DFT results

Within r²SCAN, the (101) surface of BaCo2N2 (space group I4/mcm) (7.5 Å film) is found to have a surface energy of 1.12 J/m2.